{"compound": "SrPd₄Si", "space_group": "No. 51", "method": "DFT (r2SCAN)", "field gradient Vzz (Sr) [×10²¹ V/m²]": -3.54, "field gradient's asymmetry (Sr)": 0.29, "quadrupole coupling size (Sr) [MHz]": 26.1, "highest NQR line (Sr) [MHz]": 4.32, "field gradient Vzz (Si) [×10²¹ V/m²]": -1.68, "field gradient's asymmetry (Si)": 0.15}